First-principles data

Within G₀W₀@r²SCAN, Zn7Be5Si6O24 (space group P1) is found to have an offset of the lowest direct bandgap above the fundamental bandgap in one-shot GW before excitonic corrections of 0.00 eV.
MgSiF6 (space group R-3) was studied in G₀W₀@r²SCAN, where its offset of the lowest direct bandgap above the fundamental bandgap in one-shot GW before excitonic corrections equals 0.00 eV.